Cl replacing Si at the coincidence-lattice interface between Ru(0001) and Si-terminated CoSi$_2$(111) (replacing the most compressed Si, coverage one solute atom per 0.86 nm², 7:13 matching of surface cells, rotation 5.2°, Ru strain 2% and 2%) was studied in r2SCAN (remark: not checked against measurements; an idealized interface, with no sites tried inside the Ru), where its impurity segregation energy with respect to a substitutional lattice site in bulk CoSi$_2$ (negative if bound) equals 0.30 eV.
CoSi$_2$(111) (Si-terminated)/3C-SiC(111) (Si-terminated) CSL interface with S in place of Co (one solute per 1.10 nm² of interface, lattice-matched at 9:13 surface cells with a 13.9° twist, mismatch strain of 1.5% and 1.5% taken up by SiC) was studied in RPBE (remark: not checked against measurements; an idealized interface, with no sites tried inside the SiC), where its min E$_{seg}$ vs. substitutional solute in bulk CoSi$_2$ (E$_{seg}$ < 0: segregation favored) equals -0.50 eV.
S substituting for Co at the Σ9 (221)[1-10] symmetric tilt grain boundary in fluorite CoSi$_2$ (Γ = 1/1.27 atoms/nm²) was studied in r2SCAN (remark: not checked against measurements), where its min E$_{seg}$ vs. substitutional solute in bulk CoSi$_2$ (E$_{seg}$ < 0: segregation favored) equals 0.12 eV.
Within r2SCAN, Cl substituting for Co at the coincidence interface of Si-terminated CoSi2(111) with N-terminated WC-type TaN(0001) (substituting for Co 1.9 Å from the interface plane, one solute atom per 0.86 nm², matched at 7:12 surface cells, rotated by 10.9°, TaN strained by -2.2% and -2.2%) (remark: not checked against measurements; an idealized interface, with no sites tried inside the TaN; a lower structure may exist; the clean interface may be only metastable) is found to have an impurity segregation energy with respect to a substitutional lattice site in bulk CoSi$_2$ (negative if bound) of -1.44 eV.
Within PBEsol, Sb substitution for Si at the Si-terminated CoSi$_2$(111) ∥ bcc Ta(110) CSL interface (interfacial solute density of one atom per 1.22 nm², 5:8 surface cells in coincidence at 24.7°, tantalum layer strained by 0.5% and -1.5%) (remark: not checked against measurements; an idealized interface, with no sites tried inside the Ta) is found to have a min E$_{seg}$ vs. substitutional solute in bulk CoSi$_2$ (E$_{seg}$ < 0: segregation favored) of -0.05 eV.